Computed values

* monoclinic HfO2, substitutional Mo impurity at the Hf site, charge -1, spin 3/2, about C1 symmetry, nucleus: O with 3 Hf at 2.08 to 2.13 Å, 2.69 Å from the atom with the most spin: DD-PBE0 on HSE06 geometries ¹⁷O isotropic hyperfine coupling constant -11.3 MHz, axial component of the ¹⁷O hyperfine tensor, (A∥ − A_iso)/2 -1.85 MHz, oxygen-17 quadrupole coupling constant (QCC) 1.75 MHz, local spin population from Voronoi analysis 0.051 electrons
* α-quartz SiO2, complex formed by the H interstitial and a Si monovacancy, charge +1, spin 1, about C1 symmetry, nucleus: O with 2 Si at 1.69 to 1.70 Å, part of the defect, 2.87 Å from the atom with the most spin: r2SCAN on HSE06 geometries (remark: in a test radical the isotropic part was over 25% off the all-electron value) ¹⁷O isotropic hyperfine coupling constant 1.09 MHz, axial component of the ¹⁷O hyperfine tensor, (A∥ − A_iso)/2 -0.22 MHz
* α-Al2O3 [R-3c], substitutional F impurity at the O site, charge 0, spin 1/2, about C2 symmetry, nucleus: O with 4 Al at 1.86 to 1.99 Å, 1.89 Å from the atom with the most spin, mean of 2 alike: r2SCAN on HSE06 geometries (remark: this charge is never the stable one; in a test radical the isotropic part was over 25% off the all-electron value) ¹⁷O isotropic hyperfine coupling constant -41.0 MHz, axial component of the ¹⁷O hyperfine tensor, (A∥ − A_iso)/2 -1.95 MHz